{"compound": "cubic Sc₆Ga₂ON", "space_group": "Fm-3m", "method": "r2SCAN", "interband ε_2 at 3 eV": 12, "interband ε_2 at 5 eV": 10}
{"compound": "rhombohedral Sr₃Y₃ScTe₈", "space_group": "R-3m", "method": "r2SCAN+rVV10", "interband ε_2 at 0.5 eV": 3.8, "interband ε_2 at 0.75 eV": 1.4, "interband ε_2 at 1 eV": 0.54, "interband ε_2 at 1.25 eV": 0.44, "interband ε_2 at 1.5 eV": 0.74, "interband ε_2 at 2 eV": 1.1}